Computed values

SiC (P63/mmc)
functional: GFN1-xTB (tight binding)
relative energy vs. the P63mc polymorph: 853.8 meV atom⁻¹